With r²SCAN on r²SCAN+rVV10 geometries, we obtain for a free-standing (111) slab of polar orthorhombic (Pca21) Hf₀.₅Zr₀.₅O₂ with 5 cation layers (polar axis c, Hf and Zr in alternate planes, with 1 H2O taken up on each face per 45 Å² cell) (remark: the same calculation in r2SCAN+rVV10 missed its lab check; includes the effect of the field from its faces' net charge) a total-energy change on adsorption per H₂O added to the pristine slab (negative if stabilizing) of -1.585 eV. Calculations on a free-standing (011) slab of polar orthorhombic (Pca21) HfO₂ with 8 cation layers (polar axis c, 1×2 cell, with 1 × (F⁻ added on the positive face and O replaced by F on the negative face) per 74 Å² cell) with r²SCAN+rVV10 (remark: not checked against measurements; includes the effect of the field from its faces' net charge; rough, as the bare film leaves this phase) yield an energy change relative to the clean slab per surface charge pair added, with HF uptake and H₂O release (negative if favourable) of -1.355 eV. Calculations on a free-standing (001) slab of polar orthorhombic (Pca21) ZrO₂ with 6 cation layers (polar axis c, with 3 H2O taken up on each face and 1 × (H⁺ taken off on the positive face and H⁺ added on the negative face) per 27 Å² cell) with r²SCAN+rVV10 (remark: not checked against measurements; rough, as the bare film leaves this phase) yield an E_ads(H₂O) per cell vs. the bare slab (negative = favourable) of -8.194 eV. With r²SCAN+rVV10, we obtain for a free-standing rock-salt (Fm-3m) MgO(110) slab with 10 cation layers (2×2 cell, with 2 NH3 taken up on each face per 50 Å² cell) a total-energy change on adsorption per NH₃ added to the pristine slab (negative if stabilizing) of -2.024 eV.